First-principles data

formula & case & method & remark & stable charge with the Fermi level at the VBM of β-Ga2O3 [e] & stable charge with the Fermi level at the CBM of β-Ga2O3 [e] \\
\hline
an O vacancy near the interface of amorphous SiO2 on β-Ga2O3(-201) & 0.4 Å into the amorphous SiO2 from interface 2, at a site bonded to 2 Ga + 1 Si & hybrid DFT (HSE06) & one site in one model; shallow levels aren't counted & 2 & 0.00 \\
N on O's site with added H near the interface of amorphous Al2O3 on β-Ga2O3(-201) & 5.9 Å into the β-Ga2O3 from interface 1 & TASK & one site in one model; shallow levels aren't counted; its depth differs with its charge & 1 & 0.00 \\